Simulation summary

According to hybrid DFT (HSE06), CaZnGe2 (space group R-3m) has a formation energy of -0.15 eV/atom.
At the DFT-PBEsol level, IrRuZrSc (space group F-43m) shows a formation energy of -0.83 eV/atom.